Calculations on a free-standing (-111) film of 6 cation layers cut from monoclinic (P21/c) ZrO2 (with 2 H2O taken up on each face, doped with 2 Y for Zr and 1 O vacancy per 44 Å² cell, dopants in the outermost cation layer) with r2SCAN+rVV10 (remark: this method missed its lab check) yield a segregation energy from the film's middle (negative if favorable) of -0.884 eV per Y.